Calculated properties

crystal & space group & method & density ρ [g/cm^3] & crystal binding energy relative to isolated atoms [eV/atom] & total DOS at the Fermi energy [per eV per atom] \\
\hline
KCd2Bi2 & I4/mmm & r2SCAN+rVV10 & 7.16 & 1.98 & 0.398 \\